Calculated properties

Within r2SCAN+rVV10, a sheet of MnPS3 (C2/m) (1-layer-thick film) (remark: not the ground state) is found to have an enthalpy of formation of -0.68 eV per atom. Within PBE, K2WBr3Cl3 (Fmm2) (remark: doubtful: the cell and its end members may not have kept one structure) is found to have a mixing energy relative to K2WCl6 and K2WBr6 in the Fm-3m structure of 2.539 meV per atom.